First-principles data

formula; symmetry; system; method; result
tetragonal Ag3 Ca4 Mg1; P4/mmm, no. 123; Au substituting for Ag (site 2 of 3), substitution level 1/12; AM05; DOS within ~0.4 eV of E_F 0.734 states/eV per atom
tetragonal Al5 Co4 Cu1; P4/mmm, no. 123; -; DFT-r2SCAN; DOS within ~0.4 eV of E_F 0.384 states/eV per atom
D019 Fe3Sn; P63/mmc, no. 194; Cr substituting for Fe, substitution level 1/18; r²SCAN+rVV10; "DOS within ~0.4 eV of E_F 0.595 states/eV per atom; spin polarization near the Fermi level -24.45 %; total magnetization of the cell 46.95 μB; maximum site-projected spin moment 2.786 μB"
ScZr4TiSi4; P4/m; Ni substituting for Si, 1 in 16; DFT-HSE06; DOS within ~0.4 eV of E_F 0.638 states/eV per atom
cubic Co5 Hf1; F-43m, no. 216; Rh substituting for Co (16-fold site), substitution level 1/20; DFT (LDA); "DOS within ~0.4 eV of E_F 1.360 states/eV per atom; spin polarization near the Fermi level -65.57 %; total magnetization of the cell 25.9 μB; maximum site-projected spin moment 1.671 μB"
cubic Al16 Rh7 Ti6; Fm-3m, no. 225; neutral Rh antisite on the Ti site, simulation box of 29 atoms; vdW-DF2; DOS within ~0.4 eV of E_F 0.562 states/eV per atom
ZrPt6Ag; P4/mmm; -; DFT-r2SCAN; DOS within ~0.4 eV of E_F 0.755 states/eV per atom
tetragonal Mg1 Pd5 Zn2; I4/mmm, no. 139; neutral vacant Pd site (13-fold site), simulation box of 32 atoms; DFT-r2SCAN; DOS within ~0.4 eV of E_F 0.243 states/eV per atom